Simulation summary

Calculations on cadmium pyroarsenate (C2/m) (at the lattice parameters of Zn<sub>2</sub>As<sub>2</sub>O<sub>7</sub>) with DFT-r2SCAN yield a calculated direct gap E<sub>g</sub>,dir of 3.158 eV.
With DFT-HSE06, we obtain for a 2D sheet of SbAlSeTe<sub>2</sub> a calculated direct gap E<sub>g</sub>,dir of 1.649 eV.